Simulation summary

r²SCAN on HSE06 geometries predicts that a Ge–N defect pair (Ge_Al–N_O) in corundum (aluminum oxide) (charge -1, spin 1/2, about C1 symmetry, nucleus: Al with 6 O at 1.82 to 1.99 Å, 3.59 Å from the atom with the most spin) (remark: this charge is never the stable one) has a quadrupole coupling eQVzz/h of ²⁷Al of -3.22 MHz and a net spin on the atom (in its Voronoi cell) of 0.003 electrons. r²SCAN on HSE06 geometries gives a Sc–vacancy defect pair (Sc_Al–Vac_N) in wurtzite aluminum nitride (charge -1, spin 1, about Cs symmetry, nucleus: Al with 4 N at 1.89 to 1.90 Å, 4.84 Å from the atom with the most spin) a quadrupole coupling eQVzz/h of ²⁷Al of 1.78 MHz and a net spin on the atom (in its Voronoi cell) of 0.009 electrons.